Computed values

Q: What does r2SCAN+rVV10 give for Y3Ba2Te4F2 in No. 164?
A: The magnetic moment is 0.00 Bohr magnetons per atom.